DFT results

When a missing O atom (v(O)) in sinoite (disilicon dinitride oxide) (charge -1, spin 1/2, about C1 symmetry, nucleus: Si with 1 O at 1.63 Å and 3 N at 1.72 to 1.74 Å, 4.85 Å from the atom with the most spin) is calculated with DFT-HSE06, the net spin on the atom (in its Voronoi cell) is 0.011 electrons, the net s spin on the atom (in its PAW sphere) is 0.005 electrons and the net p spin on the atom (in its PAW sphere) is 0.005 electrons. We ran DD-r2SCAN on an interstitial Ir atom (Ir(i)) in m-hafnium oxide (total spin moment of 1 μB in the +2 charge state and 0 μB in the +1 charge state) (remark: the host also self-traps holes; such values missed their lab check) and found that its emission width at 0 K (hole capture at charge +1) is 0.48 eV. When a single W adatom on bare β-Mo2N(001) is calculated with rev-vdW-DF2 (remark: the same calculation in r2SCAN+rVV10 missed its lab check on metal adatoms; the adatom is metastable, as it's lower once it enters or rearranges the surface), the adsorption energy from the free atom (negative if bound) is -6.049 eV. We ran rev-vdW-DF2 on molybdenum (110) substrate carrying an adsorbed layer of atomic hydrogen (in-plane cell area 1.12 nm²) (remark: at best metastable in rev-vdW-DF2) and found that its mean formation energy per adsorbate (22.3 per nm², against H2(g)) is -0.43 eV and its mean formation energy per adsorbate (23.2 per nm², against H2(g)) is -0.40 eV. We ran DFT-r2SCAN on an O atom (neighbours Ga at 1.83 Å (which has 4 O), In at 2.18 Å (6 O), In at 2.21 Å (6 O); 3.71 Å from the defect) at an O vacancy holding one H (charge -1; as H on metal; the missing O was bonded to 1 In and 2 Ga; nearest metals Ga at 1.5 Å, Zn at 1.6 Å, Zn at 2.3 Å, Ga at 2.5 Å and Ga at 3.0 Å) in amorphous InGaZnO4 (a-InGaZnO4) (remark: not checked against measurements; a learned potential made the glass; metals trap two of the electrons, and in HSE06 such forms are almost never as stable as charge +1; without the cell's charged background, about 0.2 eV higher per unit of positive charge; with the core hole its sign may differ) and found that its initial-state O 1s binding-energy shift (relative to its element's mean in the defect-free film) is -0.02 eV and its initial-state O 1s binding-energy shift (relative to the same atom without the defect) is 0.56 eV. We ran DFT-r2SCAN on an O atom (bonded to 1 In and 2 Ga; 3.19 Å from the defect) at an O vacancy holding one H (charge -1; as H on metal; the missing O was bonded to 3 In and 1 Ga; nearest metals Ga at 1.7 Å, In at 2.4 Å, In at 2.6 Å, In at 2.9 Å and In at 3.4 Å) in amorphous In-Ga-Zn oxide (In:Ga:Zn = 3:1:1) (remark: such values missed their lab check; a learned potential made the glass; it may ionize in a larger cell; metals trap two of the electrons, and in HSE06 such forms are almost never as stable as charge +1; includes a lasting rearrangement of the glass) and found that its quadrupole coupling C_Q of ¹⁷O is 5.01 MHz and its field-gradient asymmetry η is 0.43. When adsorbed H2S on an unsupported MoS2 monolayer (molecularly adsorbed at 0.72 per nm²) is calculated with rev-vdW-DF2//r2SCAN+rVV10 (remark: not checked against measurements), the adsorption energy (negative if bound) is -0.17 eV. When orthorhombic AgBa [Pnma] (crystal structure from r²SCAN, cell edges b, c, a in order of increasing length) is calculated with r2SCAN + Boltzmann transport with a constant relaxation time (remark: this method missed its lab check on Hall coefficients for a constant mean free path; the mean Hall coefficient's sign depends on the scattering that is assumed), the ordinary weak-field Hall coefficient at 295 K (negative if electron-like) (field along a) is 5.46 ×10⁻¹⁰ m³/C, the ordinary weak-field Hall coefficient at 295 K (negative if electron-like) (field along b) is -8.79 ×10⁻¹⁰ m³/C, the ordinary weak-field Hall coefficient at 295 K (negative if electron-like) (field along c) is 8.59 ×10⁻¹⁰ m³/C and the ordinary weak-field Hall coefficient at 295 K (negative if electron-like) (averaged over directions) is 1.75 ×10⁻¹⁰ m³/C. When the reaction C6H17N2Si* + NH3 → SiMe2(NMe2)2 + NH2* at a full inhibitor layer of bis(dimethylamino)dimethylsilane (bound by SiMe2(NMe2)2 → SiC6H17N2* + ½ H2; 1.9 per nm²) on bare Ru(0001) (1.57 nm² cell, gas at 10 Pa) is calculated with transition-state theory on rev-vdW-DF2//r2SCAN+rVV10 (remark: r2SCAN+rVV10 missed its lab check on layers' densities and losses; the reference surface relaxed to a lower form), the Arrhenius activation energy of the reaction from the adsorbed state (250 °C) is 0.94 eV, the log10 of the rate constant of the reaction from the adsorbed state in s⁻¹ (250 °C) is 4.0, the log10 of the reverse rate constant in s⁻¹ (250 °C) is 4.7 and the log10 of the reaction probability per collision (250 °C) is -9.4. When an O atom (bonded to 4 Ga; 3.40 Å from the defect) at interstitial H (charge +1; as a hydroxyl; nearest metals Ga at 2.3 Å, Ga at 2.6 Å, Ga at 2.7 Å, Ga at 2.8 Å and Ga at 2.9 Å) in amorphous Ga2O3 is calculated with DFT-r2SCAN (remark: such values missed their lab check; a learned potential made the glass; includes a lasting rearrangement of the glass), the quadrupole coupling C_Q of ¹⁷O is 2.09 MHz and the field-gradient asymmetry η is 0.41. We ran DFT-HSE06 on an O atom (bonded to 3 Al at 1.73 to 1.96 Å; 5.4 Å into the amorphous Al2O3 from the interface) in a stack of amorphous Al2O3 on amorphous InGaZn4O7 (remark: one small model of the interface) and found that its intrinsic-atomic-orbital (IAO) charge of O (ground state) is -0.89 e. We ran B2GP-PLYP-D3(BJ)//ωB97X-D3(BJ) on the gas-phase dissociative ionization e⁻ + Ru(CNMe) → Ru + CNMe⁺ + 2 e⁻ (CNMe: methyl isocyanide) (remark: not checked against measurements; an atom's spin-orbit lowering may be too small) and found that its thermochemical threshold energy at 0 K is 13.26 eV. When a C atom (in a molecule with no bond to the surface; bonded to 3 C and Ru; one of 2 alike) of intact adsorbed Ru(EtCp)2 on pristine NiAl(110) (adsorbed at a surface density of 1.08 × 10¹⁴ per cm²) is calculated with RPBE ΔSCF on r2SCAN+rVV10 geometries (remark: its lab check passed, but had no case like this; the hole is probably overscreened in this small cell), the core-level C 1s binding energy (from the Fermi level, calibrated to one measured line) is 284.71 eV. We ran B2GP-PLYP-D3(BJ)//ωB97X-D3(BJ) on the reaction WCl3(NH2)(g) + e⁻ → WCl3⁺(g) + NH2(g) + 2e⁻ (remark: not checked against measurements; a ground state's spin is unsure) and found that its thermochemical threshold energy at 0 K is 11.80 eV. We ran transition-state theory on rev-vdW-DF2//r2SCAN+rVV10 on the reaction O-H* + Ru(PhEt)(Et-chd) → O-Ru(PhEt)(Et-chd·H)* (Ru(PhEt)(Et-chd) = (1-ethyl-1,4-cyclohexadiene)(ethylbenzene)ruthenium) at a full inhibitor layer of (dimethylamino)trimethylsilane (bound by SiMe3(NMe2) + H* → SiC3H9* + C2H7N; 0.7 per nm²) on methylated amorphous SiO2 as a model for SiOCH, with 2.8 Si–CH3 nm⁻² and 1.4 OH nm⁻² (A = 1.45 nm², P = 10 Pa) (remark: not checked against measurements; a spectator ligand has slipped on or left its metal; one patch of a glass that a learned potential made; the slab may have a lower form; with estimated vibrations) and found that its log10 of the reverse rate constant in s⁻¹ (250 °C) is 0.8. When an additional iridium atom in the amorphous Si3N4 matrix (total charge +1, sample mean over the set of cells) is calculated with HSE06 on r2SCAN geometries (remark: not checked against measurements; a learned potential made the glass; the guest binds to a flaw of the glass in some cells; a lower path may be missing), the barrier to migrate 10 Å from its lowest site is 3.95 eV. When Pt(CO)* on Si-terminated PtSi(011) (setting with b < a < c) is calculated with optB88-vdW//rev-vdW-DF2 (remark: the same calculation in rev-vdW-DF2 missed its lab check), the formation energy (against Pt(s), CH4(g), H2O(g) and H2(g)) is 1.12 eV. We ran DFT-HSE06 on an interstitial Au atom (Au(i)) in diamond cubic silicon (total spin moment of 1 μB in the 0 charge state and 0 μB in the -1 charge state, with a metastable structure in the 0 charge state) (remark: one charge is never the lowest (negative U)) and found that its transition level above valence band (0/-1) is 0.69 eV and its transition level below conduction band (0/-1) is 0.45 eV. When the breakup of the adsorbed acetylacetonate complex Al(N(CH3)2)(acac) into the adsorbates Al(acac) and N(CH3)2 on aluminum/cobalt-terminated CoAl(110) (acac: acetylacetonate) is calculated with rev-vdW-DF2 (remark: this method puts whole depositions too far uphill), the reaction energy (each species adsorbed separately) is 0.40 eV. When SiGe (F-43m) with In on 0.926% of the Ge sites (2.2×10²⁰ cm⁻³) (ordered alloy, periodic array of neutral dopants, at the undoped r2SCAN lattice, no spin-orbit coupling) is calculated with LAK on r2SCAN geometries (remark: not checked against measurements), the number of free holes per dopant is 1. We ran harmonic transition-state theory on r2SCAN+rVV10//rev-vdW-DF2 on the reaction Rh(CO)* → Rh* + CO* on Rh(111) precovered with 9.9 AlCl per nm² (in-plane cell area 1.01 nm²) (remark: the same calculation in rev-vdW-DF2 missed its lab check on clean surfaces' barriers; the surface itself rearranges; the layer rearranges into a higher form than its reference, and a lower one may exist; the slab's lower magnetic state isn't used) and found that its log10 of the forward rate constant in s⁻¹ (200 °C) is 2.2, its log10 of the forward rate constant in s⁻¹ (300 °C) is 4.4 and its log10 of the forward rate constant in s⁻¹ (400 °C) is 5.9. We ran PBEsol on r2SCAN+rVV10 geometries on rutile TiO2 with 1 Ti replaced by Si in a supercell of 16 formula units (stress-free, space group Fmmm, the ideal rutile cell's axes a ≤ b) (remark: this method missed its lab check) and found that its optical permittivity along a is 7.03, its optical permittivity along b is 7.03 and its optical permittivity along c is 8.44. We ran rev-vdW-DF2 on r2SCAN+rVV10 geometries on a single Mo atom on free-standing 1L 1H-MoS2 with one S vacancy in the upper face at ε = +4% (biaxial tension) (remark: the same calculation in r2SCAN+rVV10 missed its lab check) and found that its binding energy (at its deepest site, against the free atom, positive if bound) is 4.97 eV and its energy relative to an adatom on the pristine sheet (at its deepest site) is -3.01 eV. We ran RPBE on rescaled r2SCAN geometries on a free-standing 1.84 nm thick (100) film of Al3Sc [Pm-3m] (9 atomic layers, both faces Al-terminated, 300 K, current along [011]) (remark: not checked against measurements) and found that its ballistic conductance per width (Fermi level shifted by -0.2 eV) is 13.4 G₀/nm, its ballistic conductance per width (Fermi level shifted by -0.1 eV) is 12.6 G₀/nm, its ballistic conductance per width (Fermi level shifted by +0.1 eV) is 11.1 G₀/nm and its ballistic conductance per width (Fermi level shifted by +0.2 eV) is 11.9 G₀/nm.